RPBE run on nitrogen-containing Σ = 5 (001) twist boundary in face-centred cubic Ir, with 1.35 solute atoms per square nanometre (remark: the same calculation in r2SCAN missed its lab check) finished: solute segregation energy from its most stable site in bulk Ir to the most favourable segregation site (negative for exothermic segregation) = -1.48 eV
PBEsol run on Si diffusion along the coincidence interface of Ir(111) with Ti-terminated TiN(111), matched at 16:13 surface cells, rotated by 13.9°, TiN strained by 0.8% and 0.8% (remark: the same calculation in r2SCAN missed its lab check; an idealized interface; metastable, as the host can rebuild around the defect) finished: solute segregation energy from the preferred site in bulk iridium (negative for binding) = -0.08 eV